First-principles data

otherwise hydrogen-terminated Si(001) 2x1 surface, reaction SiH2I2(g) → SiH2I* + I* (dissociative adsorption) at the two atoms of one dimer (bare Si and bare Si), surface cell area 2.36 nm²
functional: r2SCAN+rVV10
Si-Si bond length of the newly formed bond in the product: 2.33 Å
I-Si bond length of the newly formed bond in the product: 2.48 Å